DFT results

With ωB97M-V//ωB97X-D3(BJ), we obtain for gaseous GeF(NH2) (name: amidofluorogermanium) a weight of Ge-centered 4p orbitals in the relaxed anion's excess-electron orbital of 92 %, a weight of F-centered 2p orbitals in the relaxed anion's excess-electron orbital of 4 % and a r_rms (added-electron orbital, anion at its optimized geometry) of 2.1 Å.
Calculations on cobalt metal(111) surface [Fm3̄m] (topmost Co site, optimized 1×1 slab, 16.0 Å thick, cut between layers with spacing d = 2.00 Å) with PBEsol yield an atomic displacement along the outward surface normal from the bulk-truncated position of -0.05 Å, an in-plane displacement from the bulk position of 0.00 Å, a Bader charge of -0.02 e, a nearest-neighbor Co-Co distance of 2.401 Å and an atomic magnetic moment of 1.75 μB.